Computed values

Crystal; Symmetry; System; Theory; Result
VSeS; R-3m; on the lattice of TaSeS; rev-vdW-DF2; "mean distance to the closest neighbouring atom 2.451 angstrom; mean V-site bond distance (CN = 6) 2.452 angstrom"
α-cristobalite germania; P41212; under +2.4% shear between [100] and [001]; DFT-HSE06; "mean distance to the closest neighbouring atom 1.735 angstrom; min. Ge–1NN distance 1.732 angstrom; d_max from Ge to its first coordination shell 1.741 angstrom"
V2MgO2F8; C2/m; (001) in-plane biaxial strain of +2%, no out-of-plane cell relaxation; HSE06+D3; "mean distance to the closest neighbouring atom 1.756 angstrom; min. O–1NN distance 1.544 angstrom; d_max from O to its first coordination shell 1.544 angstrom"
Ga3Al2N4P; R3m; +2.4% uniaxial strain along [0001], other dimensions held; DFT-r2SCAN; "mean distance to the closest neighbouring atom 1.981 angstrom; min. Ga–1NN distance 1.968 angstrom; d_max from Ga to its first coordination shell 1.998 angstrom"
AuCoBa4; C2/m; using the Ba4PtAu cell parameters; DFT-r2SCAN; "mean distance to the closest neighbouring atom 3.075 angstrom; mean Co-site bond distance (CN = 6) 3.078 angstrom"
Pu3Sn; P4mm; +1.5% biaxial strain in the (100) plane, other dimensions held; DFT-PBEsol; "mean distance to the closest neighbouring atom 3.205 angstrom; min. Pu–1NN distance 3.189 angstrom; d_max from Pu to its first coordination shell 3.318 angstrom"
MoCs3O3H3; R3; [1-100] axis strained by +2%, remaining dimensions unchanged; DFT-HSE06; "mean distance to the closest neighbouring atom 2.167 angstrom; min. Cs–1NN distance 2.918 angstrom; d_max from Cs to its first coordination shell 3.286 angstrom"
full-Heusler Co2CrGe; -; (110) in-plane biaxial strain of -4.5%, no out-of-plane cell relaxation; DFT-PBEsol; "mean distance to the closest neighbouring atom 2.339 angstrom; min. Co–1NN distance 2.338 angstrom; d_max from Co to its first coordination shell 2.415 angstrom"
Rh2Al2WNb; Imm2; using the NbWRu2Rh2 cell parameters; DFT-r2SCAN; "mean distance to the closest neighbouring atom 2.643 angstrom; mean Al-site bond distance (CN = 6) 2.513 angstrom"
Cd4MgS3Te2; R3m; using the MgZn4S3Te2 cell parameters; DFT-r2SCAN; "mean distance to the closest neighbouring atom 2.462 angstrom; mean Cd-site bond distance (CN = 4) 2.480 angstrom"
In2Ga2Te3Se3; Cm; on the lattice of In2Ga2Te3S3; r²SCAN+D3(BJ); "mean distance to the closest neighbouring atom 2.548 angstrom; mean first-shell distance ⟨R⟩ for the Se site 2.501 angstrom"
ZrTiO4; P21; +3.38% shear strain between [010] and [001]; DFT-r2SCAN; "mean distance to the closest neighbouring atom 1.964 angstrom; min. Ti–1NN distance 1.832 angstrom; d_max from Ti to its first coordination shell 2.300 angstrom"
Ag2MgBaAs2O8; P-3; using the BaMgAg2V2O8 cell parameters; DFT-HSE06; "mean distance to the closest neighbouring atom 1.903 angstrom; mean As-site bond distance (CN = 4) 1.696 angstrom"
TaTi4C5; I4/m; using the Zr4TaC5 cell parameters; DFT-r2SCAN; "mean distance to the closest neighbouring atom 2.304 angstrom; mean Ti-site bond distance (CN = 6) 2.330 angstrom"
Ga2Rb2As2O; C2/m; using the Rb2In2As2O cell parameters; DFT-HSE06; "mean distance to the closest neighbouring atom 2.464 angstrom; mean first-shell distance ⟨R⟩ for the Ga site 1.952 angstrom"
Cd4SnSe2Te3; R3m; using the SnGe4Se2Te3 cell parameters; DFT-PBEsol; "mean distance to the closest neighbouring atom 2.899 angstrom; mean Cd-site bond distance (CN = 6) 2.909 angstrom"